Formula  Symmetry  Method  Result
molybdenum chromium gallium carbide Mo3CrGa2C2  P3m1  r2SCAN + spin-orbit coupling  m_L(Cr) with spins along the c direction -0.002 Bohr magnetons; chromium orbital moment m_orb for S ∥ a 0.004 Bohr magnetons
intermetallic ZrCoCuIn  F-43m  r2SCAN + spin-orbit coupling  Zr orbital moment for magnetization along [1 −1 1] -0.008 Bohr magnetons
Ra2MnSi2O7  P-421m  r2SCAN + spin-orbit coupling  m_L(Mn) with spins along the c direction 0.002 Bohr magnetons; manganese orbital moment m_orb for S ∥ a 0.001 Bohr magnetons
intermetallic CoPt2  Cmcm  r2SCAN + spin-orbit coupling  m_L(Co) with spins along the c direction 0.035 Bohr magnetons
intermetallic CrCoPt2  P4/mmm  r2SCAN + spin-orbit coupling  m_L(Pt) with spins along the c direction 0.064 Bohr magnetons; cobalt orbital moment m_orb for S ∥ a 0.066 Bohr magnetons
RbVP2O7  P21/c  r2SCAN + spin-orbit coupling  V orbital moment for magnetization along [0.48 0 1] -0.041 Bohr magnetons
Cs2CrTe3O12  R-3m  r2SCAN + spin-orbit coupling  Cr orbital moment for magnetization along [0.13 0.25 1] -0.045 Bohr magnetons; chromium orbital moment m_orb for S ∥ a -0.036 Bohr magnetons
Fr2NaFeF6  Fm-3m  r2SCAN + spin-orbit coupling  m_L(Fe) with spins along the c direction 0.014 Bohr magnetons; iron orbital moment m_orb for S ∥ a 0.014 Bohr magnetons
intermetallic HfCoCuAl  F-43m  r2SCAN + spin-orbit coupling  Hf orbital moment for magnetization along [1 −1 1] 0.006 Bohr magnetons; Hf orbital moment for magnetization along [110] 0.004 Bohr magnetons
Cr4Mn  C2/m  r2SCAN + spin-orbit coupling  Mn orbital moment for magnetization along [0.55 0 1] 0.006 Bohr magnetons; orbital magnetic moment of manganese with spins along the b axis 0.008 Bohr magnetons
radium chromium sulfide RaCrS2  P4/nmm  r2SCAN + spin-orbit coupling  chromium orbital moment m_orb for S ∥ a -0.012 Bohr magnetons
Fe7Co  P2/m  r2SCAN + spin-orbit coupling  Co orbital moment for magnetization along [1 0 0.12] 0.071 Bohr magnetons; Co orbital moment for magnetization along [−0.09 0 1] 0.075 Bohr magnetons
Mn4AuGeN2  P-6m2  r2SCAN + spin-orbit coupling  gold orbital moment m_orb for S ∥ a 0.016 Bohr magnetons; nitrogen orbital moment m_orb for S ∥ a -0.001 Bohr magnetons; N orbital moment for magnetization along [120] 0.002 Bohr magnetons
iron fluoride FeF3  P6/mmm  r2SCAN + spin-orbit coupling  Fe orbital moment for magnetization along [120] 0.012 Bohr magnetons; iron orbital moment m_orb for S ∥ a 0.011 Bohr magnetons
intermetallic VCoRhCu  F-43m  r2SCAN + spin-orbit coupling  orbital magnetic moment of rhodium with spins along the b axis 0.016 Bohr magnetons; rhodium orbital moment m_orb for S ∥ a 0.015 Bohr magnetons
Zr3Co2Al5  P4/mbm  r2SCAN + spin-orbit coupling  m_L(Co) with spins along the c direction 0.015 Bohr magnetons; cobalt orbital moment m_orb for S ∥ a 0.018 Bohr magnetons